1. AgCuIn₂S₄ in #82: r²SCAN formation energy per atom -0.62 eV/atom
2. Ru4S3OCl4 in P3m1: LDA DOS near EF (about ±0.4 eV) 0.886 states/eV per atom, max. atomic spin moment ms 0.000 Bohr magnetons